Calculated properties

| Crystal | Symmetry | System | Theory | Remark | Result | experiment |
|---|---|---|---|---|---|---|
| Pd3Au2Cd | P-3m1, #164 | - | r²SCAN | - | bulk resistivity at room temperature 4 μΩ·cm | - |
| Ni3Ga4 | Ia-3d, #230 | - | r²SCAN | - | electron group velocity at the Fermi surface 3.78 10⁵ m/s | - |
| rutile GeO2 | P42/mnm | - | QSGW with the vertex | - | E_g (QSGW with vertex corrections) 5.10 eV; E_g^dir (QSGW + vertex) 5.10 eV | band gap = 4.68 eV (rutile), band gap = 4.6 eV (rutile) |
| K8Na6Cu30Au15 | P4/mmm, #123 | - | r²SCAN | - | ΔE_f -0.1 eV/atom | - |
| LuYO3 | P6_3/mmc, #194 | - | HSE06 | - | computed minimum vertical gap between the valence and conduction bands 4.81 eV | - |
| CsAu3In6 | R-3m | - | r²SCAN | - | volume 29 Å³ per atom | - |
| HgSn4 | P6/mmm, #191 | - | r²SCAN | - | incompressibility 49 GPa | - |
| ErScZr2Ru4 | P4/mmm, #123 | - | r²SCAN | - | incompressibility 166 GPa | - |
| Hf4TaCuSn3 | P-31m, #162 | - | r²SCAN | - | mass density 12.27 g cm⁻³; energy relative to competing phases 4 meV atom⁻¹; atomization energy per atom 5.61 eV/atom; total DOS at the Fermi energy 0.70 per eV per atom | - |
| YTiTaO6 | P2/m | (132) surface | r²SCAN | - | surface formation energy 1.1 J m-2 | - |
| karrooite (MgTi2O5) | Cmcm | - | r²SCAN | - | mass density 3.66 g cm⁻³; energy relative to competing phases -2 meV atom⁻¹; atomization energy per atom 6.44 eV/atom | density = 3.66 g/cm³ |
| Ag2MgTe2 | P-3m1, #164 | - | r²SCAN+rVV10 | - | volume 25 Å³ per atom | - |
| AuSbTe4 | P-3m1, #164 | wavelength: 633, thickness: 10 | r²SCAN+D4 | - | minimum plasma frequency over polarization directions 4.27 eV; ratio of the second-largest to the largest principal plasma energy 0.98; reflectivity at 633 nm 76 %; localised surface plasmon Q factor (−ε_1/ε_2) for 633 nm light 1.28; CIE L* 87; a* value 3 | - |
| Be3CoS4 | I-42m, #121 | - | r²SCAN | - | incompressibility 91 GPa | - |
| CsTlZrTe3 | P21/c | (010) surface | r²SCAN | - | surface formation energy 0.1 J m-2 | - |
| CuNb2O6 | P222, #16 | - | r²SCAN+U | the magnetic order is undecided | net magnetization 0.1 μB per atom | - |